Simulation summary

Q: What does r²SCAN+rVV10 give for a vacuum-separated HfO2 (-111) slab containing 5 cation layers and constructed from the monoclinic structure (space group P21/c) (NH substituted for O on both faces, 2 per face per 44 Å² cell) (remark: not checked against measurements; sensitive to the arrangement of H; the k-mesh can miss a band edge)?
A: The mean ionization potential (IP) of the top and bottom surfaces is 5.61 eV, the electron affinity averaged over both surfaces is 1.47 eV and the calculated energy gap (counting any surface states) is 4.14 eV.

Task: estimate the r²SCAN+rVV10 result for a free-standing (011) slab of polar orthorhombic (Pca21) ZrO2 with 8 cation layers (polar axis [001], H2O-covered surfaces (1 H2O/38 Å² each)) (remark: the same calculation in HSE06 missed its lab check; it may have no barrier to the lower form; sensitive to the arrangement of H; only metastable; the k-mesh can miss a band edge).
Answer: IE from the bulk valence band edge (P⁺ face) 5.93 eV and E_vac − E_VBM(bulk) at the negative polar surface 7.85 eV

Task: estimate the one-shot HSE06 on r²SCAN+rVV10 orbitals and geometries result for a free-standing (101) film of 8 cation layers cut from polar orthorhombic (Pca21) Hf0.5Zr0.5O2 (polar axis c, Hf and Zr in alternate planes, 1×2 cell, with 3 × (F⁻ added on the positive face and O replaced by F on the negative face) per 74 Å² cell) (remark: this method missed its lab check; the k-mesh can miss a band edge).
Answer: IE from the bulk valence band edge (P⁺ face) 8.34 eV and E_vac − E_VBM(bulk) at the negative polar surface 8.03 eV

Task: estimate the HSE06 on r²SCAN+rVV10 geometries result for a free-standing (0001) film of 4 cation layers cut from layered hexagonal (P63/mmc) ZnO (indexed on a 3.4 × 3.4 × 4.4 Å cell, bare) (remark: not checked against measurements; the k-mesh can miss a band edge).
Answer: mean ionization potential (IP) of the top and bottom surfaces 6.49 eV, electron affinity averaged over both surfaces 3.52 eV and calculated energy gap (counting any surface states) 2.97 eV

Task: estimate the one-shot HSE06 on r²SCAN+rVV10 orbitals and geometries result for a free-standing (0001) film of 4 cation layers cut from hexagonal (P-3m1) La2O3 (indexed with a = 3.9 Å, b = 3.9 Å, c = 6.1 Å, clean slab biaxially strained by +2%) (remark: this method missed its lab check; the k-mesh can miss a band edge).
Answer: ionization energy from the bulk VBM averaged over both surfaces 5.99 eV

Q: What does one-shot HSE06 on r²SCAN+rVV10 orbitals and geometries give for a freestanding (100)-oriented film of θ-phase Al2O3 (C2/m, 6 cation layers thick) (indices based on a 11.8 × 2.9 × 5.6 Å unit cell, 2×1 supercell, coverage of 1 H2O per 33 Å² on each side) (remark: this method missed its lab check; sensitive to the arrangement of H; the k-mesh can miss a band edge)?
A: The ionization energy from the bulk VBM averaged over both surfaces is 6.62 eV.

Q: What does one-shot HSE06 on r²SCAN+rVV10 orbitals and geometries give for a free-standing β-Ga2O3 (100) slab (C2/m phase) with 6 cation layers (indexed on a 12.2 × 3.0 × 5.8 Å cell, 2×1 cell, with 2 × (O replaced by NH) on each face per 35 Å² cell) (remark: this method missed its lab check; sensitive to the arrangement of H; the k-mesh can miss a band edge)?
A: The ionization energy from the bulk VBM averaged over both surfaces is 6.67 eV.

Q: What does one-shot HSE06 on r²SCAN+rVV10 orbitals and geometries give for the 6-cation-layer unsupported (112) slab of anatase TiO2 (space group I41/amd) (1 O replaced by 2 F apiece on each surface per 29 Å² cell) (remark: not checked against measurements; the k-mesh can miss a band edge)?
A: The mean ionization potential (IP) of the top and bottom surfaces is 9.45 eV.